Calculated properties

[GGA-PBEsol] ordered Si₂.₇₅Ge₀.₂₅N₄ (P1), +2% uniaxial strain along [001]: volume = 10.8 Å³ per atom
[SCAN] PbBi₂Se₄, atomically thin sheet, +3% uniaxial strain in its plane, at right angles to a shortest lattice vector: ionization potential = 6.11 eV